DFT results

At the optB86b-vdW on r2SCAN geometries level, Mn on B's site in HfB2 (space group P6/mmm) (rich limits set by the pure elements or spontaneous vacancies, ignoring other compounds) (remark: not checked against measurements; may not be converged with the cell's size) shows a defect formation energy of dissolved Mn, Hf-rich chemical potentials, bulk Mn reference of 3.41 eV and a defect formation energy of dissolved Mn, B-rich chemical potentials, bulk Mn reference of 4.98 eV.
At the r²SCAN level, an extra Pt atom in amorphous Ru80P20 (relaxed from the largest voids, mean over sites) (remark: not checked against measurements; a learned potential made the glass) shows a dissolution energy relative to bulk Pt of 0.88 eV and an E$_{sol}$(TS) of the lowest-barrier hop, ref. bulk Pt of 2.16 eV.
At the r2SCAN+rVV10 on rescaled r2SCAN geometries level, the bound F–vacancy pair, with the vacancy on the Ir site, in orthorhombic iridium monosilicide (space group Pnma) (F adjacent to 1 Si and 1 Ir, including the cost of creating the Ir vacancy, relative to gas-phase F$_{2}$ and pure iridium) (remark: not checked against measurements) shows an energy of solution ΔE$_{sol}$ (ZPE not included) of -0.07 eV and a zero-point-corrected dissolution energy (zero-point term from r²SCAN) of -0.04 eV.
According to r²SCAN, tantalum-site potassium ($\mathrm{K_{Ta}}$) in hexagonal Ta$_{2}$AlC (space group P6$_{3}$/mmc) (remark: not checked against measurements) has a heat of solution of potassium (references: bulk K and bulk Ta) of 5.89 eV.
At the r²SCAN level, an Co atom dissolved interstitially in amorphous As$_{2}$Se$_{3}$ (+3 charge state, Fermi level at the middle of the gap, averaged over supercells using the most stable site in each) (remark: not checked against measurements; a learned potential made the glass; charge or spin leaves the guest in some cells; the guest binds to a flaw of the glass in some cells) shows a dissolution energy relative to bulk Co of 1.73 eV and a solution energy relative to an isolated Co atom of -2.89 eV.
At the r²SCAN level, the bound B–vacancy pair, with the vacancy on the Mo site, in hexagonal molybdenum monophosphide (space group P$\bar{6}$m2) (B with 3 P and 3 Mo neighbors, incl. vacancy formation, μ_B from α-rhombohedral B, μ_Mo from pure Mo) (remark: not checked against measurements) shows an energy of solution ΔE$_{sol}$ (ZPE not included) of 3.95 eV.
At the r²SCAN level, niobium-site tungsten ($\mathrm{W_{Nb}}$) in hexagonal niobium disilicide (space group P6$_{2}$22) (remark: not checked against measurements) shows a heat of solution of tungsten (references: bulk W and bulk Nb) of 0.89 eV.
According to PBEsol on rescaled r2SCAN geometries, the bound N–vacancy pair, with the vacancy on the W site, in tetragonal tungsten silicide (space group I4/mmm) (vacancy creation plus N insertion beside 4 Si, NH$_{3}$ dissociating to supply N and give off H$_{2}$, removed W at the pure element's chemical potential) (remark: not checked against measurements; vacancy energies converge slowly with the cell's size in this crystal) has an energy of solution ΔE$_{sol}$ (ZPE not included) of 4.80 eV and a zero-point-corrected dissolution energy (zero-point term from r²SCAN) of 4.40 eV.